Calculated properties

DFT-r2SCAN run on diffusion of the pair of substitutional Cl and a vacancy on Ti sites along the (011) twin boundary in C54 TiSi2, cell setting with a < b < c (remark: not checked against measurements; the defect's lowest form includes an antisite, and might come apart) finished: segregation energy of the defect from the TiSi2 lattice interior (negative = trapped at the boundary) = -0.84 eV
DFT-HSE06 run on normal Si-Si bond with added nitrogen near the Si(001)/SiO2 interface in model 3, Si side of interface 1, d = 1.6 Å (remark: one site in one model; its rebonding leaves an atom further out short of a bond) finished: net spin moment, q = -1 = 0.00 μB, d_min of the N atom (bond to Si, q = -1) = 1.727 Å, q_IAO(N), charge state -1 = -1.10 e
DFT-HSE06 run on monoclinic HfO2 in P2_1/c, tellurium replacing oxygen (Te_O), charge +1, spin 1/2, on the O site with 3 Hf at a mean 2.08 Å, about C1 symmetry, nucleus: O with 3 Hf at 2.05 to 2.16 Å, 3.18 Å from the atom with the most spin (remark: this charge is never the stable one) finished: oxygen-17 hyperfine interaction tensor eigenvalue closest to zero = -5.62 MHz, oxygen-17 hyperfine interaction tensor eigenvalue with the middle absolute value = -5.88 MHz, ¹⁷O HFC principal value Aii (greatest in magnitude) = -16.0 MHz, core correction A1c to the ¹⁷O Fermi-contact hyperfine coupling = 2.60 MHz
RPBE//r2SCAN+rVV10 run on (101) face of low cristobalite (SiO2) bearing 4.9 F atoms per nm², etch step (*O)3SiF + H(g) → (*O)2SiHF + *O• (H• breaking the Si-O back bond, from the Si side), 1.63 nm² surface cell (remark: r2SCAN+rVV10 missed its lab check on barriers; a lower path may exist; semilocal DFT tends to lower or remove radicals' barriers; the saddle may be that of another motion) finished: barrier height ΔE‡ above the adsorbed pre-reaction complex = 1.56 eV
PBEsol on r2SCAN+rVV10 geometries run on 16-formula-unit rock-salt MgO supercell with 2 B_Mg and 1 V_Mg, lowest arrangement found, stress-free, space group Fmm2, pseudocubic axes a ≤ b ≤ c (remark: this method missed its lab check) finished: optical relative permittivity parallel to a = 3.07, high-frequency dielectric constant along b = 3.07, ε∞ (E ∥ c) = 3.09
HSE06-D3(BJ)//r2SCAN+rVV10 run on otherwise clean GaAs(001)-c(4×4)α, reaction CH3* + H* → CH4(g) (recombinative desorption) at the two atoms of one dimer (Ga-CH3 and As-H), the dimer is the middle one of its block, 1.28 nm² cell (remark: not checked against measurements; the surface rearranged as it relaxed) finished: ΔE_rxn (separated products) = -0.18 eV, reaction energy to the adsorbed products, before desorption = -0.37 eV, product desorption energy = 0.19 eV
RPBE run on diffusion of the interstitial C along the coincidence interface of C54 TiSi2(001) with N-terminated wurtzite AlN(000-1), coincidence cell of 4:9 surface cells, in-plane misorientation 0.1°, AlN slab strained by 2.5% and 1.9%, a axis shortest and c axis longest (remark: the same calculation in r2SCAN missed its lab check; an idealized interface) finished: Em along [110] = 1.79 eV, in-plane diffusion barrier normal to [110] = 1.98 eV, minimum migration barrier over directions, relative to the bulk value = 0.96 eV, migration barrier in the easiest direction minus the bulk's, plus the segregation energy = -1.20 eV
HSE06 on r2SCAN+rVV10 geometries run on w-Al0.75Sc0.25N with 6.25% Zr and 2.08% compensating vacancies on the cation sublattice, (0001) epitaxial film, +1% biaxial strain, alloy modeled by one Al32Sc12Zr3N48 SQS, polarization reversal of 48 formula units along the lowest path found without constraints (remark: not checked against measurements) finished: energy barrier for polarization reversal = 44.2 meV per formula unit
ωB97X-D3(BJ) run on gaseous YCl3(py), name: trichloro(pyridine)yttrium finished: max. bond angle Cl-Y-N = 100 °
r2SCAN + Landauer transport run on zinc replacing nickel at a Σ9 (221)/[1-10] symmetrical tilt grain boundary in NiAl with the CsCl structure, areal solute density 1.35 atoms/nm² (remark: this method missed its lab check on pure metals' clean boundaries; a lower structure may exist; may not be converged) finished: excess specific resistance relative to the clean boundary = -0.060 fΩ m², areal resistance = 1.05 fΩ m², ⟨R⟩, average electron reflection probability = 52.6 %, Landauer conductance divided by cross-sectional area = 0.5016 ×10¹⁵ S/m²
LC-ωPBE-D3(BJ)/SMD//B3LYP-D4 run on Si-N bond breaking by acid hydrolysis (H3O⁺ in water, Si3N4 cluster model Si(NH2)2(OH)-NHSiH3), associative pathway, 6 additional explicit waters, etchant concentration 1 mol/L (remark: this method missed its lab check; the change with temperature is unreliable; probably overstates the barrier, as another protonated group would leave first; ωB97M-V's Si-N barriers are far below those from measured etch rates) finished: common logarithm of the transition-state theory (TST) rate per bond per second in 1 molar etchant at 80 °C = 3.7, common logarithm of the transition-state theory (TST) rate per bond per second in 1 molar etchant at 160 °C = 5.3
r2SCAN molecular dynamics run on β-Si3N4(0001) with 6.0 OH and 6.0 NH per nm², one impact of a neutral 50 eV Ar atom, incident along the normal, on a line that passes 1.51 Å from H 1.1 Å above the top and 0.44 Å from H 0.5 Å above the top, slab at 0 K, depths below the host's highest atom, negative above it (remark: one trajectory, not a mean) finished: instantaneous depth of the bombarding particle 34.1 fs into the trajectory = 0.12 Å, instantaneous depth of the bombarding particle 68 fs into the trajectory = 0.39 Å, instantaneous depth of the bombarding particle 101.6 fs into the trajectory = -0.68 Å, instantaneous depth of the bombarding particle 138.4 fs into the trajectory = -2.52 Å, instantaneous depth of the bombarding particle 161.6 fs into the trajectory = -3.76 Å
r2SCAN on HSE06 geometries run on monoclinic ZrO2 in P21/c, Ca on Zr's site next to Ti on Zr's site, charge -1, spin 1/2, about C1 symmetry, nucleus: O with 3 Zr at 2.06 to 2.15 Å, 2.74 Å from the atom with the most spin (remark: this charge is never the stable one) finished: ¹⁷O nuclear quadrupole coupling e²Qq/h = -0.43 MHz, spin density integrated over the atom's Voronoi cell = 0.025 electrons
DFT-r2SCAN run on ZnO (P63mc) with Re on 2.78% of the Zn sites (1.2×10²¹ cm⁻³), periodic array of neutral dopants, at the undoped r2SCAN lattice, site symmetry 1, no spin-orbit coupling (remark: not checked against measurements; another form is close in energy, and other methods may prefer it) finished: calculated Ē_IB,maj − E_VBM of the lowest in-gap impurity band = 0.34 eV, calculated E_min(IB, majority spin) − E_VBM for the lowest in-gap impurity band = 0.32 eV, calculated upper band edge of the lowest majority-channel dopant band within the bandgap, referenced to the VBM = 0.36 eV, occupancy f of the lowest majority-spin impurity band (IB) in the gap = 100 %, share on Re of the lowest majority-spin impurity band in the gap = 64 %, weight on atoms neighboring Re of the lowest majority-spin impurity band in the band gap = 18 %
DFT-PBEsol run on polar orthorhombic (Pca21) ZrO2 with Gd on 12.5% of the cation sites and compensating vacancies on 3.12% of the O sites, Zr28Gd4O62 SQS supercell, one configuration, matched to the polar phase's (001) plane at +2% biaxial strain, own lowest-energy orientation (remark: not checked against measurements) finished: min(apc, bpc, cpc) = 5.041 Å, bpc (apc ≤ bpc ≤ cpc) = 5.201 Å, longest pseudocubic lattice constant = 5.384 Å
r2SCAN+rVV10 run on InN(0001) surface with spectator H adatoms away from the reaction site, reaction GaCl3(g) + NH2* → NH(GaCl2)* + HCl(g) (exchange with a surface group; the two bonds swap partners) at a surface In atom, H on 3 of every 4 surface atoms, including a neighbouring In, 1.30 nm² slab cell (remark: not checked against measurements; the surface rearranged as it relaxed) finished: reactant adsorption energy (negative if bound) = -2.31 eV
ωB97X-D3(BJ) run on gaseous NbH3(HCOO)Cp finished: μ_tot = 2.77 D
BEEF-vdW on rev-vdW-DF2 geometries run on bare tetragonal SrTiO3(001), TiO2-ended, ordered monolayer of the sulfonic acid C12H26O3S (R-SO3H → RSO3* + H*, R = dodecyl, H* on a surface anion), 4.95 molecules/nm², 3 per cell (remark: this kind of calculation missed its lab check; such changes were mostly too negative) finished: vacuum level shift ΔE_vac on coating, excluding band bending = -0.12 eV
RPBE run on silicon at a Σ = 19 (331)[1-10] symmetrical tilt boundary in an fcc copper bicrystal, solute concentration at the boundary of 1 atom/1.11 nm² (remark: the same calculation in r2SCAN missed its lab check) finished: minimum segregation energy over all sites, relative to a substitutional site in bulk Cu (negative if bound) = -0.19 eV
r2SCAN+rVV10 run on extra hydrogen atom in an interstitial position near the boundary between Al2O3 (amorphous) and MoS2 (monolayer), host a-Al2O3, depth from interface 1: 2.4 Å, bonded neighbors: 1 O at q = +1, 1 H at q = -1 (remark: one site in one model; a metastable level in HSE06; the defect moves or rebonds away from this site; the same calculation in HSE06 missed its lab check) finished: Et − EV (0/-1, ML MoS2) = 0.79 eV
DFT-r2SCAN run on hafnium zirconium oxide (HfZrO4) in Cmmm, scandium replacing zirconium (Sc_Zr) finished: Bader charge of the Sc atom in charge state +1 = 2.11 e, Bader charge of the Sc atom in charge state -1 = 2.15 e
DFT-r2SCAN run on an extra W atom in amorphous GeSe, mean over cells' lowest sites (remark: not checked against measurements; a learned potential made the glass; inside a band) finished: transition level ε(6+/5+) measured from the VBM = -0.34 eV, transition level ε(5+/4+) measured from the VBM = -0.31 eV, transition level ε(4+/3+) measured from the VBM = -0.23 eV
PBEsol on r2SCAN geometries run on tantalum nitride (Ta5N6) in P6_3/mcm, ruthenium replacing nitrogen (Ru_N) (remark: not checked against measurements) finished: solution energy of Ru relative to bulk Ru and N2 = 4.58 eV
HSE06 on r2SCAN geometries run on a-GaZnO (Ga:Zn = 1:1), hydroxyl's O at an O vacancy holding two H (charge +2) (remark: such values missed their lab check; a learned potential made the glass; some sites include a lasting rearrangement of the glass) finished: average magnitude of C_Q = e²qQ/h for ¹⁷O across 8 sites = 6.54 MHz, minimum magnitude of the ¹⁷O quadrupolar coupling constant C_Q over 8 sites = 4.83 MHz, upper end of the range of ¹⁷O C_Q magnitudes across 8 sites = 7.68 MHz, spread (1 s.d.) in the absolute value of the nuclear quadrupole coupling constant C_Q of ¹⁷O among 8 sites = 1.03 MHz, ¹⁷O quadrupole coupling constant magnitude C_Q averaged over the 3 sites where the ¹⁷O bonds to 2 Ga = 7.50 MHz, ¹⁷O quadrupole coupling constant magnitude C_Q averaged over the 3 sites where the ¹⁷O bonds to 3 Zn = 5.48 MHz